Calculated properties

Within B3LYP-D4/C-PCM with no outer waters, aqueous [TiF5(OH)]²⁻ (octahedral, singlet) is found to have a shortest bond length from Ti to F of 1.882 Å, a longest bond length from Ti to F of 1.916 Å and a bond length from Ti to hydroxide of 1.917 Å.